Simulation summary

Q: What does r²SCAN+rVV10 give for Ge3P4 [Fd-3m]?
A: The D(E) averaged from about 0.4 eV below to about 0.4 eV above EF is 0.452 states/eV per atom.

Task: estimate the DFT-PBEsol result for tetragonal RhCuMo2 [P4/mmm] (constrained to the Mo2IrRh lattice).
Answer: (ρλ)_ab 6.600 10⁻¹⁶ Ω m² and c-axis resistivity–mean free path product 6.909 10⁻¹⁶ Ω m²

Q: What does r²SCAN+rVV10 give for PdRhO2 delafossite?
A: The V/N is 11.9 Å³ per atom.

Task: estimate the GW (G₀W₀@HSE06) result for tetragonal titanium orthosilicate [I-4] (ε_biax = +3% in the (001) plane).
Answer: calculated Eg (direct) 7.700 eV

Task: estimate the hybrid DFT (HSE06) result for KBa2BiO [P4/mmm].
Answer: calculated band-gap energy 0.73 eV

Q: What does DFT (r2SCAN) give for orthorhombic AlCuAg [Fmmm]?
A: The V/N is 15.4 Å³ per atom.

Task: estimate the MACE-MPA-0 (machine-learned potential) result for orthorhombic Nb3CON [Imm2] (remark: doubtful: it relaxed to a cell whose proportions differ from the given one's by over 8%).
Answer: V/N 11.7 Å³ per atom

Task: estimate the hybrid DFT (HSE06) result for tetragonal TlAgI4 [I-4] (at 3 GPa).
Answer: calculated Eg (direct) 1.361 eV